Calculated properties

We ran r2SCAN on the O–As complex (O(i)–As(Si)) in 4H-carborundum (space group P6_3mc, No. 186) (4H polytype, charge -1, Cs symmetry, local vibrational mode: the only one, mostly of atoms other than the defect's O, in a phonon gap) (remark: its lab check passed, but had no case like this) and found that its harmonic frequency is 644 cm-1.
We ran ωB97M-V//ωB97X-D3(BJ) on the gas-phase dissociation Si(NC4H8)⁺ → Si + NC4H8⁺ (rearranged) (ligand: pyrrolidino) (remark: not checked against measurements) and found that its E_diss at 0 K is 2.98 eV.
When the IDB* configuration of the (10-10) inversion domain boundary in zinc monoxide (ZnO) (space group P6_3mc, No. 186) (biaxially compressed by 2% in the plane) is calculated with HSE06 on r2SCAN geometries (remark: not checked against measurements), the fault energy per unit area is 185 mJ/m².
We ran r2SCAN+rVV10//rev-vdW-DF2 on the reaction Al(N(CH3)2)2(CH3O)* → Al(N(CH3)2)(CH3O)* + N(CH3)2* on Al-terminated Al3Ta(110) (remark: this method puts whole depositions too far uphill) and found that its reaction energy at infinite separation of the adsorbed species is 0.66 eV.